DFT results

RhAl film grown by thermal ALD from successive RhCl3, AlI3 and H2 exposures, in that order, on Al/Rh-terminated RhAl(110), doses: 10 Pa for 2 s then 100 Pa for 10 s then 100 Pa for 10 s, with 5 s purges by a mean-field microkinetic model on optB88-vdW//rev-vdW-DF2 (worse than guessing on published processes) (remark: this model missed its lab check; growth from the precursor alone may be false; saturation is unsure, as dense layers rebuild the surface; self-limited growth) → net areal density of Al atoms added per cycle at 200 °C 3.1 atoms/nm², net areal density of Rh atoms added per cycle at 200 °C 3.1 atoms/nm²
reaction Ru(acac)2(CO)* → Ru(acac)(CO)* + acac* on Al-terminated RuAl(100), acac: acetylacetonate by RPBE//rev-vdW-DF2 (remark: no saddle was found on the path) → forward barrier on the proposed reaction coordinate, measured from the adsorbed reactant 0.71 eV
Σ9 (221)[1-10] symmetric tilt grain boundary in rock-salt MgO by hybrid DFT (HSE06) (remark: not checked against measurements) → γ_GB 2.241 J/m2
diamond-cubic germanium, O_i–F_i, in its lowest form at each charge by hybrid DFT (HSE06) → ΔE_f (q = -1, E_F = E_VBM) at a hydrostatic volume change ΔV/V_0 = -1.5% 114 meV, ΔE_f (q = -1, E_F = E_VBM) at a hydrostatic volume change ΔV/V_0 = +1.5% -111 meV, E_f(ε) − E_f(0) for charge state q = -1 with E_F at the VBM, biaxial strain ε = -2% in the (001) plane, most favorable orientation 88 meV, E_f(ε) − E_f(0) for charge state q = -1 with E_F at the VBM, biaxial strain ε = +2% in the (001) plane, most favorable orientation -384 meV, ΔE_form (-1% strain, uniaxial stress ∥ [110], q = -1, E_F at VBM, most stable orientation) -64 meV, ΔE_form (+1% strain, uniaxial stress ∥ [110], q = -1, E_F at VBM, most stable orientation) -133 meV
substitutional N on the O site in amorphous In-Ga-O (In:Ga = 1:2), at an O site originally bonded to Ga at 1.79 Å, Ga at 1.83 Å by HISS (remark: a learned potential made the glass; not checked against measurements, and a related check on crystals missed; a single hole may be bound too weakly; one site in one model) → effective two-electron correlation energy (U_eff) -0.23 eV
ZnSe (zinc selenide) (space group F-43m, No. 216), scandium replacing zinc at the intrinsic stacking fault on the (111) plane, charge +1 by PBEsol on r2SCAN geometries (remark: not checked against measurements) → dopant segregation energy at the site closest to the fault plane, taken from the side of the polar fault with the lower dopant energy, negative values meaning segregation is favored -0.061 eV
SiMe3Cl adsorbed on a free monolayer of MoS2, coverage 0.72 per nm², intact by rev-vdW-DF2//r2SCAN+rVV10 (remark: not checked against measurements) → electronic adsorption energy ΔE_ads, exothermic negative -0.37 eV
reaction Ir(EtCp)(cod)* → Ir(cyclo[CCH2CH2CHCHCH2CH2CH])(EtCp)* + H* on Si-terminated IrSi(011) (axes b < a < c), cod: 1,5-cyclooctadiene by r2SCAN+rVV10//rev-vdW-DF2 (remark: this method puts whole depositions too far uphill) → surface reaction energy ΔE, each adsorbate in its own cell -1.21 eV
wet-etch step in which aqueous F⁻ breaks the Si-O bond of the SiO2 cluster model Si(OH)3-OSiH3, no further explicit waters, etchant at 1 mol/L, associative path by DLPNO-CCSD(T)/CBS//B3LYP-D4 plus ωB97M-V/SMD solvation (remark: this method missed its lab check; with so few waters the separated reactants lie too high, so the etchant seems too reactive) → Gibbs free energy of the reactant complex relative to the separated reactants at 25 °C -41.4 kJ mol⁻¹, Gibbs free energy change at 25 °C from the separated reactants to transition state 1 (Si-F bond-forming step) -24.2 kJ mol⁻¹, ΔG of the adduct intermediate with respect to the separate reactants at 25 °C -57.5 kJ mol⁻¹, Gibbs energy at 25 °C of the second transition state, where the silicon–oxygen bond breaks, referenced to infinitely separated reactants -15.2 kJ mol⁻¹, Gibbs free energy of the product complex relative to the separated reactants at 25 °C -39.0 kJ mol⁻¹
an adlayer of CHC on Si-terminated TiSi(210) (axes b < c < a), 0.97 nm² cell by rev-vdW-DF2 (remark: the surface itself rearranges) → electron work function at a surface coverage of 6.2 nm⁻² 4.38 eV, average Bader charge per adsorbate at a coverage of 6.2 nm⁻² -2.01 e, electron work function at a surface coverage of 7.2 nm⁻² 4.22 eV, average Bader charge per adsorbate at a coverage of 7.2 nm⁻² -1.78 e, electron work function at a surface coverage of 9.2 nm⁻² 3.60 eV, average Bader charge per adsorbate at a coverage of 9.2 nm⁻² -1.59 e
HfSi (hafnium monosilicide) (space group Pnma, No. 62), oxygen displaced off-center from the silicon lattice site by DFT (r2SCAN) → ΔV_rel, 192-site supercell -2.7 Å3, separation between the defect atom and its nearest Hf neighbour 2.01 Å, Δr(O), displacement of the defect atom from the site centre 0.88 Å, Bader net charge of the oxygen atom forming the defect -1.38 e
atomic oxygen incorporated interstitially just below the Si-terminated (10-12) facet of NbSi2, the most weakly bound atom of an adsorbed layer of 4.9 O atoms/nm² (5 per cell), with the others left on the surface, most stable site up to 2.15 Å deep by BEEF-vdW on rescaled rev-vdW-DF2 geometries (remark: the same calculation in rev-vdW-DF2 missed its lab check on pure metals) → energy relative to adsorbed O 1.70 eV
4H-silicon carbide, Mo_i, in its lowest form at each charge by DD-r2SCAN (remark: not checked against measurements) → minimum eigenvalue of the elastic dipole tensor P(q = +1), electron chemical potential at the VBM (positive for a defect that expands the host) 11.8 eV, middle eigenvalue of the elastic dipole tensor, charge state +1, E_F at the valence band maximum (positive for lattice expansion) 26.7 eV, highest principal component of the elastic dipole tensor, P_max (charge state +1, Fermi level at the valence band maximum, positive for expansion of the host) 26.7 eV
amorphous InGaZnO4, Ga atom (bonded to 5 O; 3.43 Å from the defect) at interstitial H (charge -1; as H on metal; nearest metals Zn at 1.7 Å, In at 1.8 Å, Ga at 2.9 Å, Zn at 3.0 Å and In at 3.2 Å) by HSE06 on r2SCAN geometries (remark: such values missed their lab check; a learned potential made the glass; usually not the lowest form at this charge; includes a lasting rearrangement of the glass) → ⁷¹Ga C_Q 23.8 MHz
hydroxylated m-ZrO2(-111) surface (4.5 bridging OH/nm²), bis(dimethylamino)dimethylsilane adsorbed, 1.33 nm² cell by transition-state theory on optB88-vdW//r2SCAN+rVV10 (remark: not checked against measurements; includes a rearrangement of the surface) → activation energy of non-dissociative desorption at 250 °C (Arrhenius) 1.42 eV, base-10 logarithm of the rate constant for desorption of the intact molecule in s⁻¹ at 150 °C 4.0, base-10 logarithm of the rate constant for desorption of the intact molecule in s⁻¹ at 250 °C 7.3, base-10 logarithm of the rate constant for desorption of the intact molecule in s⁻¹ at 350 °C 9.5, base-10 logarithm of the rate constant for desorption of the intact molecule in s⁻¹ at 450 °C 11.0
an isolated pair of neutral Li and Ti atoms, lowest electronic state found, classical scattering by the repulsive part of the potential, by centre-of-mass energy by scalar-relativistic MP2 (remark: not checked against measurements) → diffusion cross-section Q⁽¹⁾ at E = 100 eV 1.60 Å², diffusion cross-section Q⁽¹⁾ at E = 300 eV 0.750 Å², diffusion cross-section Q⁽¹⁾ at E = 1000 eV 0.293 Å², diffusion cross-section Q⁽¹⁾ at E = 3000 eV 0.103 Å²